| Formula | Theory | Remark | Result |
|---|---|---|---|
| GeI2 on PtS2 | r²SCAN+rVV10 with HSE06 band edges | this method failed a lab check: barrier for holes | hole barrier from the lower sheet into the upper -0.594 eV |
| cubic K2O (111) on a cubic ThO2 (111) substrate | r²SCAN+rVV10 with HSE06 band edges | - | valence offset (film less substrate) 3.67 eV; conduction offset (film less substrate) 0.853 eV |